Calculated properties

PBEsol gives Heusler MnFe₂Si(110) surface (5.8 Å film) (remark: doubtful: it includes the strain energy of another functional's geometry) an E_surf of 2.92 J m⁻².